First-principles data

Crystal	Space group	Case	Functional	Remark	Result
amorphous In-Ga-Zn-O (In:Ga:Zn = 1:3:2)	-	O atom (bonded to 2 Ga and 1 Zn; 2.80 Å from the defect) at an O vacancy holding one H (charge -1; as H on metal; the missing O was bonded to 1 In and 2 Ga; nearest metals Ga at 1.8 Å, Ga at 2.0 Å, Ga at 2.8 Å, In at 3.0 Å and Zn at 3.3 Å)	HSE06 on r2SCAN geometries	such values missed their lab check; a learned potential made the glass; metals trap two of the electrons, and in HSE06 such forms are almost never as stable as charge +1; includes a lasting rearrangement of the glass	NQCC C_Q for ¹⁷O 4.08 MHz
an O vacancy in amorphous In-Ga-Zn oxide (In:Ga:Zn = 3:1:1)	-	mean over 3 sites with 2 In + 1 Ga + 1 Zn around the O site	DFT-HSE06	a learned potential made the glass; probably too shallow; leaves out levels buried in the valence band; some of its traps are shallow in r2SCAN, and may ionise in a larger cell	occupied defect-state KS energy minus CBM energy, charge 0 -0.69 eV
SiF4 adsorbate on a clean NiAl(110) substrate	-	molecularly adsorbed at 1.08 per nm²	r2SCAN+rVV10	partly dissociated, with a bond stretched by over 18%	q_ads (Bader, net) -1.04 e; Δφ upon adsorption 0.72 eV
F in place of one Pd atom in the top plane of the Pd(111) surface	-	F relaxes off the site	rev-vdW-DF2	this method missed its lab check on pure metals	energy to replace one palladium atom with fluorine, referred to gaseous HF less half a molecule of H2 and to solid palladium 1.20 eV; seg. energy (ref. like site at depth 4.5 Å, negative favors this site) -1.51 eV
atomic F adsorbed on clean Mo(110)	-	coverage of 0.89 nm⁻²	r2SCAN+rVV10	-	minimum F-Mo distance between adsorbate F and surface Mo 2.13 Å
loss of chlorine from Al(CH3CH(CH2)CH3)3Cl* to form Al(CH3CH(CH2)CH3)3* and Cl* on aluminum-terminated RuAl(100)	-	-	r2SCAN+rVV10//rev-vdW-DF2	the same calculation in rev-vdW-DF2 missed its lab check	ETS − EIS, with the adsorbed reactant as initial state 0.96 eV
D019 Rh3Mo	-	crystal structure from r2SCAN	DFT-HSE06	-	average carrier speed at the Fermi level 5.06 ×10⁵ m/s
amorphous HfO2 with 6.7 OH groups per square nanometer	-	reaction O-H* + MoO2Cl2 → O-MoO2Cl* + HCl (first ligand exchange), 1.19 nm² surface cell	r2SCAN+rVV10	not checked against measurements; one patch of a glass that a learned potential made; other bonds change too	E(separated products) − E(separated reactants) -0.52 eV; ΔE_rxn from the separated reactants to the adsorbed products, prior to desorption -1.11 eV; desorption energy of the gaseous product 0.59 eV
clean W(110)	-	HfCl4 adsorbed on a full inhibitor layer of butanoic acid (bound by nPrCOOH → C4H7O* + O* + ½ H2; 4.0 per nm²), less one molecule per cell,, at a gas pressure of 10 Pa, in a 1.48 nm² simulation cell	transition-state theory on rev-vdW-DF2//r2SCAN+rVV10	not checked against measurements; with estimated vibrations	common logarithm of the fraction of sites occupied by the intact molecule at equilibrium at 250 °C, disregarding reactions 0.0
gas-phase dissociative ionization e⁻ + AsH(tBu) → AsH⁺ + tBu + 2 e⁻	-	-	r2SCAN-D4//ωB97X-D3(BJ)	not checked against measurements	Eth (thermochemical, 0 K) 11.82 eV
breaking of the germanium–silicon bond of Ge(OSiH3)2(SiH3)-SiH3, a cluster mimicking SiGe covered by its native oxide, by the HF2⁻ ion in water	-	explicit solvation by 3 further H2O, 1 mol dm⁻³ etchant, by an associative mechanism	ωB97M-V/SMD//B3LYP-D4	this method missed its lab check	G_rel of the reactant complex (RC) at 25 °C, with the infinitely separated reactants set to zero 23.9 kJ mol⁻¹; Gibbs free energy of the first intermediate (adduct) relative to the separated reactants at 25 °C 28.9 kJ mol⁻¹; G(INT2) − G(separated reactants) at 25 °C (bond broken, new group on the center) 130.4 kJ mol⁻¹; ΔG of the product complex vs. separated reactants (25 °C) -35.6 kJ mol⁻¹
Al3Os2	I4/mmm	aluminum vacancy, crystallographic Al site with multiplicity 4 and Wyckoff letter e	PBEsol + dilute-defect thermodynamics	not checked against measurements	effective defect formation energy in the stoichiometric compound at low temperature 2.37 eV
the gas-phase dissociative ionization e⁻ + Ru(allyl)(CO)2 → Ru(allyl)(CO)⁺ + CO + 2 e⁻	-	-	ωB97M-V//ωB97X-D3(BJ)	not checked against measurements	Eth (thermochemical, 0 K) 8.87 eV
gas-phase dissociative electron attachment e⁻ + Ni(CO)(CNMe) → Ni(CNMe)⁻ + CO	-	CNMe: methyl isocyanide	B2GP-PLYP-D3(BJ)//ωB97X-D3(BJ)	not checked against measurements; the double hybrid and the other functionals disagree	Eth (thermochemical, 0 K) 3.76 eV
Sn-substituted rutile TiO2 (1 Sn_Ti per 8-f.u. cell)	-	coherent (101) epitaxy on MoO2, film symmetry P1, in the basis of the undistorted rutile cell	DFT-PBEsol	the same calculation in r2SCAN+rVV10 missed its lab check; for one orientation of the dopants; the cell is polar, so this may be a frozen ferroelectric's response; r2SCAN+rVV10 missed a lab check of how strain shifts anatase's soft mode; undoped rutile TiO2 comes out much too soft	a-axis soft-mode frequency 72 cm-1; soft-mode frequency (E ∥ b) 72 cm-1; soft-mode frequency along the c axis 99 cm-1; soft-mode fraction of the ionic dielectric constant along a 0.28; soft-mode fraction of the ionic dielectric tensor component ε_ion,bb 0.12; c-axis soft-mode contribution normalized to the c-axis ionic dielectric constant 0.50
Si(100)-(2×1) with H-Si-Si-H surface dimers	-	reaction Si-H* + MoCl5 → Si-Cl* + MoHCl4 (ligand's swap with surface hydrogen), 1.18 nm² surface cell	transition-state theory on HSE06-D3(BJ)//r2SCAN+rVV10 with a CCSD(T) cluster correction	not checked against measurements	log10 of the reaction rate per free site in s⁻¹ from the gas at 1 Torr and 100 °C 1.6; log10 of the reaction rate per free site in s⁻¹ from the gas at 1 Torr and 200 °C 1.2; log10 of the reaction rate per free site in s⁻¹ from the gas at 1 Torr and 300 °C 1.0; log10 of the reaction rate per free site in s⁻¹ from the gas at 1 Torr and 400 °C 0.9; log10 of the surface reaction rate constant in s⁻¹, starting from the adsorbed state, at 100 °C 1.6; log10 of the surface reaction rate constant in s⁻¹, starting from the adsorbed state, at 200 °C 3.8